First-principles data

Calculations on weberite-type Gd3NbO7 in C222_1 with DFT (r2SCAN) yield an oxygen 2p occupation number per atom of 4.9 and a centre of gravity of the occupied O 2p states with respect to the top of the valence band of -2.11 eV.

With DFT (r2SCAN), we obtain for hexagonal BaZnSn in P-6m2 a tin 5p occupation number per atom of 4.2 and an occupied Sn 5p band center relative to the Fermi level of -1.76 eV.

With DFT (r2SCAN), we obtain for orthorhombic CsSnPO4 in Pnma a phosphorus 3p occupation number per atom of 1.1, a centre of gravity of the occupied P 3p states with respect to the top of the valence band of -5.65 eV, an oxygen 2p occupation number per atom of 5.0 and a centre of gravity of the occupied O 2p states with respect to the top of the valence band of -3.43 eV.

With DFT (r2SCAN), we obtain for tetragonal Ba5Ga2Bi in I4/mcm a bismuth 6s occupation number per atom of 1.9, an occupied Bi 6s band center relative to the Fermi level of -10.45 eV, a bismuth 6p occupation number per atom of 4.9 and an occupied Bi 6p band center relative to the Fermi level of -2.03 eV.